crystal  space group  method  density [g/cm³]  cohesive energy [eV/atom]  states at Fermi level [per eV per atom]
CeIr4B4  P42/n  r2SCAN meta-GGA  13.55  6.99  0.42